Computed values

| crystal | space group | case | theory | remark | reduction of the lattice thermal conductivity at 300 K [%] | added thermal resistivity at 300 K [m K/kW] |
|---|---|---|---|---|---|---|
| 4H-silicon carbide | - | Ti$_{\mathrm{i}}$ center, 4H polytype, charge +2, 2 unpaired electrons, no free-carrier scattering, 1e20 defects/cm³, averaged over directions | r2SCAN + T-matrix and Boltzmann transport | this method missed its lab check on dopants that give free carriers; the defect's scattering is probably a little low; leaves out scattering by the defect's spin or reorientation | 50 | 2.3 |
| zinc-blende InAs | F-43m | Pb on In's site, charge +1, no free-carrier scattering, 1e20 defects/cm³ | PBEsol (partly with r2SCAN force constants) + T-matrix and Boltzmann transport | the same calculation in r2SCAN missed its lab check on dopants that give free carriers; the defect's scattering is probably a little low; the host's gap nearly or wholly closes in this functional | 28 | 18 |
| α-Al2O3 | R-3c | interstitial P, charge -1, no free-carrier scattering, 1e20 defects/cm³, averaged over directions | HSE06 (partly with r2SCAN force constants) + T-matrix and Boltzmann transport | the same calculation in r2SCAN missed its lab check on dopants that give free carriers; the defect's scattering is probably a little low | 38 | 16 |
| C | Fd-3m | Ni on C's site, charge +2, no free-carrier scattering, 1e20 defects/cm³ | r2SCAN + T-matrix and Boltzmann transport | this method missed its lab check on dopants that give free carriers | 74 | 1.2 |
| zinc-blende Ge$_{0.5}$Si$_{0.5}$ | - | Cd$_{\mathrm{Si}}$ center, ordered model, charge -2, no free-carrier scattering, 1e20 defects/cm³ | PBEsol (partly with r2SCAN force constants) + T-matrix and Boltzmann transport | the same calculation in r2SCAN missed its lab check on dopants that give free carriers; the real, disordered material conducts heat much less well | 65 | 17 |
| diamond-cubic Ge | Fd-3m | Cr on Ge's site, neutral, 2 unpaired electrons, 1e20 defects/cm³ | PBEsol (partly with r2SCAN force constants) + T-matrix and Boltzmann transport | the same calculation in r2SCAN missed its lab check; leaves out scattering by the defect's spin or reorientation; from a small supercell, whose images affect the defect strongly; the host's gap nearly or wholly closes in this functional; sensitive to a small gap between the defect's levels | 40 | 13 |